Simulation summary

LDA on rescaled PBEsol geometries predicts that a kink in the step along [011] on the (100) surface of Ir (Fm-3m) (unreconstructed, from the vicinal (29 -5 3) surface with kinks 10.8 Å apart and terraces 9.8 Å wide) (remark: the same calculation in r2SCAN+rVV10 missed its lab check) has a kink formation energy of 322 meV, a mean distance between thermal kinks (estimated at 25 °C for independent kinks) of 38000 nm, a mean distance between thermal kinks (estimated at 200 °C for independent kinks) of 360 nm and a mean distance between thermal kinks (estimated at 400 °C for independent kinks) of 35 nm.
RPBE on rescaled PBEsol geometries gives a kink in the [011]-oriented step on the (100) surface of Rh (Fm-3m, #225) (unreconstructed, from the vicinal (29 -5 3) surface with kinks 10.7 Å apart and terraces 9.7 Å wide) (remark: the same calculation in r2SCAN+rVV10 missed its lab check; not converged with the slab's thickness or the k-mesh) a kink formation energy of 178 meV, a mean distance between thermal kinks (estimated at 25 °C for independent kinks) of 130 nm, a mean distance between thermal kinks (estimated at 200 °C for independent kinks) of 11 nm and a mean distance between thermal kinks (estimated at 400 °C for independent kinks) of 3.1 nm.
PBEsol gives a kink in the step along [010] on the (100) surface of TiN (Fm-3m) (unreconstructed, from the vicinal (13 -1 3) surface with kinks 6.3 Å apart and terraces 9.1 Å wide, the sort of kink that has 0.5 more N atoms than the crystal and its terraces would have) (remark: not checked against measurements) a kink formation energy (chemical potentials midway between the pure elements' limits) of 385 meV.